r²SCAN gives Y2IrGa3 [P63/mmc] a states at the Fermi level per eV per atom of its element (Y 4d) of 0.36, a states at the Fermi level per eV per atom of its element (Ir 5d) of 0.23, a states at the Fermi level per eV per atom of its element (Ga 4s) of 0.015 and a states at the Fermi level per eV per atom of its element (Ga 4p) of 0.10. r²SCAN gives cubic MnFe2Ru [F-43m] a states at the Fermi level per eV per atom of its element (Mn 3d) of 0.53, a states at the Fermi level per eV per atom of its element (Fe 3d) of 0.59 and a states at the Fermi level per eV per atom of its element (Ru 4d) of 0.62. r²SCAN predicts that Zr2ZnGa2 [Fdd2] has a states at the Fermi level per eV per atom of its element (Zr 4d) of 1.18, a states at the Fermi level per eV per atom of its element (Zn 3d) of 0.029, a states at the Fermi level per eV per atom of its element (Ga 4s) of 0.020 and a states at the Fermi level per eV per atom of its element (Ga 4p) of 0.23. r²SCAN predicts that monoclinic Zr3Rh7Si4 [C2/m] has a states at the Fermi level per eV per atom of its element (Zr 4d) of 0.70, a states at the Fermi level per eV per atom of its element (Rh 4d) of 0.41 and a states at the Fermi level per eV per atom of its element (Si 3p) of 0.25.